First-principles data

TM gives Ba2IrO6 in Fm-3m (under biaxial strain of +3% in the (110) plane) a DOS near EF (about ±0.2 eV) of 0.658 states/eV per atom.